Calculated properties

HSE06 hybrid DFT predicts that Mg$_3$LuSc$_2$N$_3$O$_3$ (space group C2/m) has a formation energy of -2.3 eV per atom.
HISS gives InGeSb (space group Cm) a density of states within about 0.2 eV of the Fermi level of 0.305 states/eV per atom.
rVV10 predicts that C$_2$H$_6$N$_{10}$O$_2$ (space group P$\bar{1}$) (at 4 GPa) has a lowest optical phonon at the zone centre (negative if imaginary) of 71.57 cm⁻¹.
SCAN predicts that NbNi (space group Pmma) (+2.4% uniaxial strain along [001]) has a density of states within about 0.2 eV of the Fermi level of 1.001 states/eV per atom and a mean Fermi velocity of 3.100 10⁵ m/s.